DFT results

LaZn2As2 in #164 by r2SCAN+rVV10 (remark: doubtful: it includes the strain energy of another functional's geometry) => E_f -0.80 eV/atom
Si8GeCSn6 in #8 by r2SCAN => E_f 0.27 eV/atom
Cs4KRb3Cd8Sb4As4 in #1 by PBEsol => E_f -0.39 eV/atom
Rh5Co7 in P3m1 by PBEsol => E_f 0.07 eV/atom
Fe7Co5PdNi in #99 by PBEsol => E_f 0.01 eV/atom
TeSO4 in #46 by PBEsol => E_f -1.15 eV/atom
SrScAgSeTe2 in Cmcm by r2SCAN => E_f -1.39 eV/atom
Y2AuCuSi2 in #187 by SOGGA (remark: doubtful: it includes the strain energy of another functional's geometry) => E_f -0.80 eV/atom
SrW2O6 in #12 by HSE06 => E_f -2.38 eV/atom
K3Cl2I in #164 by r2SCAN => E_f -2.08 eV/atom
ordered Hg0.75Zn0.25Se in #121 by LDA => E_f -0.30 eV/atom
Tl2ReCl2Br4 in C2/m by PBEsol (remark: not the ground state) => E_f -0.75 eV/atom
CrCo4 in #87 by PET-OMat-S (machine-learned potential) => E_f 0.06 eV/atom
Sc4Cu3Ag3 in Amm2 by SG4 => E_f -0.22 eV/atom
BeHg3S4 in #38 by r2SCAN (remark: doubtful) => E_f -0.36 eV/atom
Ba2PdO3 in #71 by r2SCAN => E_f -2.24 eV/atom